DFT results

With r2SCAN meta-GGA, we obtain for the N–S complex (Nᵢ–S_N) in GaN (net charge 0 e) (remark: such values missed their lab check, which had only other elements) a Ga 2p XPS binding energy shift from the pristine host (initial-state approximation, one atom 2.1 Å away from the defect center) of 0.35 eV, a Ga 2p XPS binding energy shift from the pristine host (initial-state approximation, one atom 2.2 Å away from the defect center) of 0.37 eV, an average change in gallium 2p binding energy from its perfect-crystal value for 2 atoms 2.7 Å from the defect center (initial-state approximation) of -0.10 eV and an average change in gallium 2p binding energy from its perfect-crystal value for 2 atoms 3.2 Å from the defect center (initial-state approximation) of 0.06 eV.
Calculations on Cl at the P position in GaP (net charge +2 e) with r2SCAN meta-GGA (remark: such values missed their lab check, which had only other elements) yield an average change in gallium 2p binding energy from its perfect-crystal value for 4 atoms 2.7 Å from the defect center (initial-state approximation) of 1.30 eV and an average change in phosphorus 2p binding energy from its perfect-crystal value for 11 atoms 3.9 Å from the defect center (initial-state approximation) of 0.66 eV.
With r2SCAN meta-GGA, we obtain for Li at the Ga position in GaAs (net charge -2 e) (remark: such values missed their lab check, which had only other elements; one k-point can split like atoms by about 0.3 eV) an average change in gallium 2p binding energy from its perfect-crystal value for 11 atoms 4.0 Å from the defect center (initial-state approximation) of -0.56 eV.
With r2SCAN meta-GGA, we obtain for the H–S complex (Hᵢ–S_O) in beta-Ga₂O₃ in No. 12 (net charge +1, at the O lattice position having 3 Ga atoms 1.84 to 1.94 Å away) (remark: such values missed their lab check, which had only other elements) a Ga 2p XPS binding energy shift from the pristine host (initial-state approximation, one atom 3.6 Å away from the defect center) of 0.52 eV.
With r2SCAN meta-GGA, we obtain for the O–Al complex (Oᵢ–Al_Ga) in InGaZnO₄ in No. 10 (Ga/Zn row ordering, q = -2) (remark: such values missed their lab check, which had only other elements) a Ga 2p XPS binding energy shift from the pristine host (initial-state approximation, one atom 1.9 Å away from the defect center) of -1.04 eV, a Zn 2p XPS binding energy shift from the pristine host (initial-state approximation, one atom 2.0 Å away from the defect center) of -0.91 eV, a Zn 2p XPS binding energy shift from the pristine host (initial-state approximation, one atom 2.1 Å away from the defect center) of -0.90 eV, a Zn 2p XPS binding energy shift from the pristine host (initial-state approximation, one atom 3.8 Å away from the defect center) of -0.91 eV and a Zn 2p XPS binding energy shift from the pristine host (initial-state approximation, one atom 4.0 Å away from the defect center) of -0.80 eV.
Calculations on the H–vacancy complex (Hᵢ–V_As) in CuAu-type In₀.₅Ga₀.₅As (alternating In and Ga (001) planes (real alloy largely random), charge state 0) with r2SCAN meta-GGA (remark: such values missed their lab check, which had only other elements; one k-point can split like atoms by about 0.3 eV) yield a Ga 2p XPS binding energy shift from the pristine host (initial-state approximation, one atom 2.1 Å away from the defect center) of -0.80 eV, an average change in indium 3d binding energy from its perfect-crystal value for 2 atoms 2.4 Å from the defect center (initial-state approximation) of 0.23 eV, a Ga 2p XPS binding energy shift from the pristine host (initial-state approximation, one atom 3.3 Å away from the defect center) of 0.53 eV, a Ga 2p XPS binding energy shift from the pristine host (initial-state approximation, one atom 4.5 Å away from the defect center) of 0.00 eV and a Ga 2p XPS binding energy shift from the pristine host (initial-state approximation, one atom 5.1 Å away from the defect center) of -0.16 eV.